First-principles data

bare monoclinic-phase HfO$_{2}$ ($\bar{1}$11) substrate, O atom (in C11H10Co2O5; bonded to C, and to Hf of the surface; one of 2 alike) of the adsorbed product of the step CCTBA → CO* + C11H10Co2O5* (CCTBA dissociates at its Co-C bond), surface concentration Γ = 0.76 nm⁻² / r²SCAN on r²SCAN+rVV10 geometries (remark: the product may have lower forms) / initial-state Bader charge of O (no core hole) -1.24 e / range of initial-state O 1s core-level shifts among like atoms (max − min) 0.10 eV
fluorinated wurtzite ZnO(10-10), with 11.9 F per nm², Cl atom (in Cl4Ta; bonded to Ta, and to Zn of the surface; one of 2 alike) of reacted TaCl5 (split into Cl4Ta (on F, O and Zn) and Cl (on Zn)), coverage 0.75 per nm² / HSE06 ΔSCF on r²SCAN+rVV10 geometries (remark: its lab check passed, but had no case like this; the surface is metastable, as it has a lower form; other products may be lower) / binding energy E$_{b}$ of the chlorine 2p3/2 level with respect to the vacuum level of the surface without adsorbates (calibrated to one measured line) 206.24 eV
AlH3(N(CH3)3) adsorbed on Al/Ni-terminated NiAl(110) precovered with 3.0 Me-amd per nm², 1.64 nm² cell, Me-amd: N,N'-dimethylacetamidinate / r²SCAN+rVV10//rev-vdW-DF2 (remark: a rough estimate, and no saddle) / energy required to push the molecule through the adsorbed layer, relative to the gas 0.53 eV
SiO$_{2}$ on fully strained Si$_{0.75}$Ge$_{0.25}$(001) (a$_{∥}$ = a_Si), Si dangling bond (backed by two Si and one Ge, a centre of the Pb family) near the interface, 0.9 Å into the Si0.75Ge0.25 from interface 1, total charge 0, reaction: Si• + H2S → Si-SH + H / RPBE (remark: one path at one site in one model; the released atom ends up bonded, not free; not checked against measurements) / IS energy referenced to the separated reactants, neutral dangling bond and gas-phase H$_{2}$S 1.19 eV / E$_{TS}$ − E(DB⁰) − E(H$_{2}$S, gas) 1.50 eV / final-state energy, E$_{FS}$, with the bare neutral dangling bond and H$_{2}$S in the gas phase as the energy zero 0.78 eV
Cd-substituted wurtzite ZnO (8.33% cation-site substitution), (0001) film, +2% biaxial strain, one Zn$_{44}$Cd$_{4}$O$_{48}$ SQS, single-domain / DFT-PBEsol (remark: not checked against measurements; the gap is narrow, which makes responses unsure) / elastic tensor component C$_{11}$ 189 GPa / elastic tensor component C$_{12}$ 111 GPa / elastic tensor component C$_{13}$ 100 GPa / elastic tensor component C$_{33}$ 167 GPa / elastic tensor component C$_{44}$ 38 GPa
isolated Na adatom on Pt(111) / transition-state theory on RPBE with r²SCAN+rVV10's prefactor (remark: the same calculation in r2SCAN+rVV10 missed its lab check on barriers; only a scale, as the barrier is under 3 kT) / Γ$_{hop}$ per path in the easiest direction at 25 °C 5.1e+11 s⁻¹ / Γ$_{hop}$ per path in the easiest direction at 100 °C 6.2e+11 s⁻¹ / Γ$_{hop}$ per path in the easiest direction at 250 °C 7.8e+11 s⁻¹ / Γ$_{hop}$ per path in the easiest direction at 400 °C 8.8e+11 s⁻¹
amorphous SiO2 with 2.1 OSiMe3 and 2.1 OH per nm², etch step (*O)3Si(OSi(CH3)3) + HF(g) + HF(g) → (*O)2SiF(OSi(CH3)3) + *OH + HF(g) (HF breaking the Si-O back bond, with a second HF as the proton's relay), at the Si that starts bonded to O at 1.60, O at 1.60, O at 1.66 and O at 1.66 Å, whose 1.66 Å bond breaks, 1.45 nm² cell / r²SCAN+rVV10 (remark: one patch of a glass that a learned potential made; one site of one small amorphous model; the reference surface relaxed to a lower form; charges from the smooth valence density) / partial charge (Bader) on the reacting silicon at the transition state 3.25 e / partial charge (Bader) on the reacting oxygen at the transition state -1.57 e
reaction Ti(CH3)2Cp2* → Ti(CH3)2(Cp)* + (Cp)* on Si-terminated C54-TiSi2(111) precovered with 3.9 N(CH3)2 per nm², surface cell area 1.82 nm² / RPBE//rev-vdW-DF2 (remark: the search may have missed a lower arrangement of the layer; a lower path may have been missed; only an estimate, as no saddle converged) / E$_{TS}$ − E(gas-phase reactant) 3.37 eV
diffusion of the Si self-interstitial along the coincidence interface of Si-terminated NiSi2(111) with Ti-terminated TiN(111), lattices matched 7:12 by surface cells, in-plane rotation 10.9°, TiN lattice strained to fit by -2.8% and -2.8% / DFT-PBEsol (remark: the same calculation in r2SCAN missed its lab check; an idealized interface; the defect's lowest form includes an antisite, and might come apart) / E$_{segr}$ vs the same defect in bulk NiSi$_{2}$ (<0 = bound) -3.06 eV
zinc-blende SiGe [F-43m], Ga on Si's site next to P on Ge's site, an ordered alloy, charge 0, C3v symmetry, local vibrational mode: the 2nd highest of 4, mainly a stretch of Ga-P, in a phonon gap / PBEsol at r²SCAN's lattice (remark: its lab check passed, but had no case like this) / harmonic vibrational frequency (64-site supercell, single k-point) 290 cm⁻¹
amorphous GeSe$_{2}$ network, one He atom, lowest-energy site in one cell, centered 3.45 Å from the nearest atom of the pristine glass, shortest contact He–Se 3.47 Å / r²SCAN+rVV10 (remark: not checked against measurements; a learned potential made the glass) / incorporation energy relative to the isolated gas species (negative if bound) -0.02 eV / zero-point energy correction to the solution energy 0.02 eV
Mo$_{2}$N(001) slab (β phase, Mo/N termination) with Mo(NH$_{2}$)(PF$_{3}$)$_{4}$ adsorbed / RPBE//rev-vdW-DF2 (remark: the same calculation in rev-vdW-DF2 missed its lab check; some starts fell apart, so it may be short-lived) / energy of formation from Mo(s), HF(g), PH$_{3}$(g), NH$_{3}$(g) and H$_{2}$(g) -5.85 eV
reaction AlH3(N(CH3)3)* → AlH3* + N(CH3)3* on Al/Ir-terminated IrAl(110) precovered with 2.9 PF3 per nm², surface cell area 1.02 nm² / r²SCAN+rVV10//rev-vdW-DF2 (remark: the same calculation in rev-vdW-DF2 missed its lab check on clean surfaces' barriers; only an estimate, as no saddle converged) / E$_{TS}$ − E(gas-phase reactant) -2.92 eV / transition-state destabilisation relative to the clean surface, both energies referenced to the gas (positive = less stable) 0.31 eV
bare β-Si$_{3}$N$_{4}$ (0001) surface, C atom (bonded to 2 H and C, and to N of the surface) of intact adsorbed C2H4, surface concentration Γ = 0.67 nm⁻² / r²SCAN ΔSCF on r²SCAN+rVV10 geometries (remark: not checked against measurements; the surface is metastable, as it has a lower form) / ΔE$_{B}$(C 1s) relative to C coordinated by 2 H and one C in C$_{2}$H$_{4}$ gas 0.60 eV / initial-state contribution to the C 1s core-level shift relative to C bonded to 2 H and C in gas-phase C$_{2}$H$_{4}$ 2.16 eV / relaxation contribution to the C 1s chemical shift, referenced to carbon bonded to 2 H and one C in the free C$_{2}$H$_{4}$ molecule -1.56 eV
the aqueous cleavage of the Si-Si bond of SiH2(SiH3)-SiH3 (a cluster model of silicon) by HF2⁻, 2 further explicit waters, etchant at 1 mol/L, associative path / PBE0-D3(BJ)/SMD//B3LYP-D4 (remark: this method missed its lab check) / ΔG(separated reactants → reactant complex) at 25 °C 29.8 kJ mol⁻¹ / first transition-state free energy referenced to the reactants at infinite separation (silicon–fluorine bond formation, 25 °C) 72.0 kJ mol⁻¹ / free energy of intermediate 1 (adduct) at 25 °C with respect to the separated reactants 65.6 kJ mol⁻¹ / Gibbs free energy change at 25 °C from the separated reactants to the second intermediate, with the bond broken and a new group bonded to the central atom 101.6 kJ mol⁻¹ / TS3 free energy relative to infinitely separated reactants (Si–O bond-forming step with 2 H transfers, T = 25 °C) 106.7 kJ mol⁻¹ / G(product complex) − G(separated reactants) at 25 °C -40.6 kJ mol⁻¹
bare anatase TiO$_{2}$(101), reaction SiCl4 → SiCl3* + Cl* (dissociative adsorption), 1.16 nm² supercell / transition-state theory on rev-vdW-DF2//r²SCAN+rVV10 (remark: r2SCAN+rVV10 missed its lab check on barriers; a barrierless path may exist) / log_10 r for barrier crossing from the gas phase (r in s⁻¹ per unoccupied site, p = 1 Torr, T = 100 °C) 4.1 / log_10 r for barrier crossing from the gas phase (r in s⁻¹ per unoccupied site, p = 1 Torr, T = 200 °C) 3.5 / log_10 r for barrier crossing from the gas phase (r in s⁻¹ per unoccupied site, p = 1 Torr, T = 300 °C) 3.1 / log_10 r for barrier crossing from the gas phase (r in s⁻¹ per unoccupied site, p = 1 Torr, T = 400 °C) 2.9 / log10 k for the surface reaction of the adsorbed reactant (k in s⁻¹, 100 °C) 8.7 / log10 k for the surface reaction of the adsorbed reactant (k in s⁻¹, 200 °C) 9.4
cubic CeO$_2$, Bi atom occupying a Ce lattice site / DFT-HSE06 / minimum Bi–O interatomic distance in charge state +1 2.26 Å / Bi dopant offset from the lattice site at q = +1 0.00 Å / minimum Bi–O interatomic distance in charge state -1 2.44 Å / Bi dopant offset from the lattice site at q = -1 0.00 Å
ordered Ga$_{0.875}$Al$_{0.125}$As [F$\bar{4}$3m], W$_{\mathrm{i}}$ center, ordered phase of the alloy / DD-RSH-CAM (remark: a lower state may be missing; this method missed its lab check on levels) / emission bandwidth at 300 K for hole capture by a center of charge 0 0.22 eV
cyclo[CH(SiI$_{2}$)CHCHCHCH] adsorbed on a Sc/Si-terminated ScSi(010) slab (axes c < a < b) / rev-vdW-DF2 (remark: some starts fell apart, so it may be short-lived) / net Bader charge of the adsorbate -1.42 e / Δφ on adsorption at 1.16 nm² per adsorbate 0.79 eV / wavenumber of the stiffest harmonic adsorbate mode 3134 cm⁻¹
Si (silicon), (F$_{\mathrm{i}}$ + C$_{\mathrm{Si}}$) complex, M$_{tot}$ = 0 μ_B at q = +1, M$_{tot}$ = 1 μ_B at q = 0 / DD-r²SCAN (remark: one charge is never the lowest (negative U)) / trap level E$_{t}$ − E$_{v}$ (+/0) 0.94 eV / donor ionization energy (+/0) 0.21 eV
(CH3)3CNH2 adsorbed on Mo(110) precovered with 1.1 PhMe per nm², surface cell area 1.75 nm² / rev-vdW-DF2 (remark: this method missed its lab check on clean surfaces) / adsorption energy E$_{ads}$ (negative = bound) -1.20 eV
amorphous Ga-Zn-O with Ga:Zn = 5:1, Ga atom (with a share of the trapped electrons; neighbours O at 1.85, 1.89 and 1.92 Å; nearest metal Ga at 2.49 Å; 1.52 Å from the defect) at an O vacancy (charge 0; the missing O was bonded to 3 Ga; nearest metals Ga at 1.5 Å, Ga at 1.5 Å, Ga at 2.0 Å, Ga at 3.2 Å and Zn at 3.3 Å) / DFT-r2SCAN (remark: a learned potential made the glass) / excess s-electron population in the atomic sphere over that of the same atom in the absence of the defect 0.10
clean β-Ga$_{2}$O$_{3}$(010) surface, ligand transfer O* + Htfac → O-H* + tfac* (tfac = trifluoroacetylacetonate), which hands tfac to a top Ga atom (originally bonded to 3 O), 1.37 nm² surface cell / HSE06-D3(BJ)//r²SCAN+rVV10 (remark: not checked against measurements; the surface is metastable, as it has a lower form) / adsorption energy E$_{ads}$ prior to reaction, with negative values for exothermic adsorption -1.54 eV / ΔE from the separated reactants to the product -3.04 eV / reaction energy from the separated reactants to the product, in the surface's lowest form found -3.57 eV
O vacancy with 2 N in place of 2 O beside it near the interface of amorphous Al2O3 on monolayer MoS2, 1.5 angstroms inside the Al$_{2}$O$_{3}$ (amorphous) from interface 1 / HISS (remark: one site in one model; shallow levels aren't counted; includes a wider rearrangement of the stack; a more oxidized form may be more stable; its depth differs with its charge) / lowest-energy charge state when the Fermi level lies at the monolayer MoS$_{2}$ valence-band edge 3 e / equilibrium charge state (E$_{F}$ at the 1L-MoS$_{2}$ CBM) 0.00 e
complex formation step C$_{3}$H$_{4}$N$_{2}$ + [Ga(C$_{3}$H$_{4}$N$_{2}$)$_{2}$(H$_{2}$O)$_{4}$]³⁺ ⇌ [Ga(C$_{3}$H$_{4}$N$_{2}$)$_{3}$(H$_{2}$O)$_{3}$]³⁺ + H$_{2}$O in aqueous medium, ligand, in any protonation state: imidazole / ωB97M-V/SMD//B3LYP-D4 with no outer waters (remark: this method missed its lab check; the method's mean absolute error on like measurements is 9.3 log units) / binding constant expressed as log10 K at 25 °C 6.6 / standard Gibbs free energy change for the reaction at 25 °C -37.9 kJ mol⁻¹
θ-CuAl$_{2}$(001) slab with one Nb atom substituted at the Cu site 3.5 Å below its Al-terminated surface / RPBE on rescaled rev-vdW-DF2 geometries (remark: the same calculation in rev-vdW-DF2 missed its lab check on pure metals; a whole plane shifted sideways, so it may depend on the slab's size) / energy to replace one copper atom with niobium using the elemental solids as reservoirs 1.44 eV
aqueous cleavage of the Ge-Ge bond of Ge(OGeH3)(GeH3)2-GeH3 (a cluster model of germanium under its native oxide) by HF, microsolvated by 3 additional H2O, c(etchant) = 1 mol/L, direct path without an adduct / ωB97M-V/SMD//B3LYP-D4 (remark: this method missed its lab check; ωB97M-V's barriers for Ge and SiGe are far above those from measured etch rates) / activation free energy at 25 °C (largest rise from the reactants or any earlier minimum) 139.9 kJ mol⁻¹ / log10 of the Eyring rate constant per bond (s⁻¹) at 25 °C and 1 M etchant -11.7 / log10 of the dilute-limit bimolecular TST rate constant per bond in M⁻¹ s⁻¹ at 25 °C -11.7
an O vacancy near the interface of amorphous Al2O3 on bixbyite In2O3(001), 4.8 Å into the bixbyite In2O3 from interface 2, at a site bonded to 4 In / DFT-r2SCAN (remark: one site in one model; one charge is only metastable; not converged with the cell's size; the same calculation in HSE06 missed its lab check) / E(+1/0) − E$_{V}$ in bixbyite In$_{2}$O$_{3}$ 1.79 eV
amorphous multicomponent oxide with In, Ga and Zn cations in a mole ratio of 3:1:1, In atom (bonded to 5 O; 3.35 Å from the defect) at an O vacancy (charge 0; the missing O was bonded to 2 In and 1 Ga; nearest metals In at 1.4 Å, Ga at 1.8 Å, In at 2.9 Å, In at 3.3 Å and Zn at 3.5 Å) / DFT-r2SCAN (remark: such values missed their lab check, which had only other elements; a learned potential made the glass; includes a lasting rearrangement of the glass) / quadrupole coupling constant C_Q of ¹¹⁵In 135 MHz / quadrupole asymmetry parameter η 0.81
O vacancy with added F near the interface of monoclinic HfO$_{2}$(001) on amorphous SiO$_{2}$, interface 1, 2.5 Å deep in the monoclinic HfO$_{2}$ / HISS (remark: one site in one model; shallow levels aren't counted) / stable charge across the gap of monoclinic HfO2 1 e
amorphous multicomponent oxide with In, Ga and Zn cations in a mole ratio of 5:1:3, Zn atom (bonded to 4 O; 2.56 Å from the defect) at interstitial H (charge -1; as a hydroxyl; nearest metals Zn at 2.6 Å, Zn at 2.6 Å, In at 2.6 Å, In at 2.6 Å and Ga at 2.7 Å) / DFT-r2SCAN (remark: such values missed their lab check; a learned potential made the glass; metals trap two of the electrons, and in HSE06 such forms are almost never as stable as charge +1; includes a lasting rearrangement of the glass) / C_Q(⁶⁷Zn) -19.1 MHz / quadrupole asymmetry parameter η 0.89
aqueous SiF$_{3}$-OSi(OH)$_{3}$ + H$_{3}$PO$_{4}$ reaction (Si–O cleavage, SiO$_{2}$ cluster model), microsolvated by 2 extra waters, 1 mol/L etchant, associative route / B3LYP-D4/C-PCM (remark: this method missed its lab check; a lower path may exist) / Gibbs free energy at 25 °C of the upper point relative to the lower point (points taken from the ωB97M-V barrier) 42.6 kJ mol⁻¹